With vdW-DF, we obtain for the (001) surface of Pt5Ni4 [C2/m] (7.6 Å film) a density of states within about 0.2 eV of the Fermi energy of 1.637 states/eV per atom, a spin polarisation of the electronic states near the Fermi level of -40.87 % and a largest local magnetic moment (spin contribution) of 0.753 μ_B. With GAM, we obtain for a gallium dopant on a palladium site (GaPd) (site 2 of 2) in Na$_2$Pd$_3$O$_4$ [Immm, no. 71] (1/12 substitution) (remark: doubtful: it includes the strain energy of another functional's geometry) a substitutional energy of -2.04 eV. Calculations on V$_5$W$_3$Pd$_4$ [I4mm, no. 107] with PBEsol yield a volumetric mass density of 11.98 g/cc, an average nearest-neighbor distance of 2.598 angstrom, a cell parameter a of 4.245 angstrom, a unit-cell edge length c of 18.95 angstrom, a mean nearest-neighbour (NN) distance of vanadium for a coordination number of 8 of 2.589 angstrom and a mean nearest-neighbour (NN) distance of tungsten for a coordination number of 8 of 2.637 angstrom. With r²SCAN, we obtain for a (1 0 0)-oriented CaCuBi surface [P4/nmm, no. 129] (slab thickness = 11.3 Å) a density of states within about 0.2 eV of the Fermi energy of 0.120 states/eV per atom. Calculations on a (1 0 0)-oriented TiV$_5$ surface [Cmmm, no. 65] (slab thickness = 8.6 Å) with TM (remark: doubtful: it includes the strain energy of another functional's geometry) yield a γ$_{surf}$ of 2.71 J/m^2. With HSE06, we obtain for a neutral vacancy on the tantalum sublattice (VTa) (site 1 of 2) in Ta$_2$WSe$_2$Te$_4$ [P3m1, no. 156] (36-atom supercell) (remark: doubtful: the cells may differ in a second way, such as a distortion that only some of them made, so their differences needn't come from the stated change) a density of states within about 0.4 eV of the Fermi energy of 0.296 states/eV per atom. Calculations on a (1 0 0)-oriented ZrPt$_7$Ge$_2$ surface [I4/mmm, no. 139] (slab thickness = 4.0 Å) with PBEsol yield a density of states within about 0.2 eV of the Fermi energy of 0.629 states/eV per atom. Calculations on a (11$\bar{2}$0)-oriented LiCeCu$_2$P$_2$ surface [P$\bar{3}$m1, no. 164] (slab thickness = 4.0 Å) with PBEsol yield a magnetic moment per atom of 0.17 μB/atom. With r²SCAN, we obtain for La$_2$ZnAg$_7$ [Amm2, no. 38] (remark: doubtful: the cell and its end members may not have kept one structure) a mixing energy relative to LaZn$_4$ and LaAg$_4$ in the Cmcm structure of -0.656 meV per atom. Calculations on a (10-11) film of ZrB2 (about 13 Å thick, with Ti for the outermost Zr) with PBEsol yield an average nearest-neighbor distance of 2.009 angstrom, a distance between the outermost atomic planes of 11.14 angstrom and a distance from a substituted site to the nearest host atom in the film of 2.342 angstrom. With r²SCAN, we obtain for Hf$_4$ZrN$_4$ [I4/m, no. 87] a density of states within about 0.4 eV of the Fermi energy of 0.368 states/eV per atom. Calculations on a manganese dopant on a copper site (MnCu) in stannite Cu$_2$CdSiTe$_4$ (1/8 substitution) with TM (remark: doubtful: the moment doesn't fit the electron count, so bands are partly filled on this k-mesh) yield a total magnetic moment per cell of 4.37 μ_B and a largest local magnetic moment (spin contribution) of 3.981 μ_B.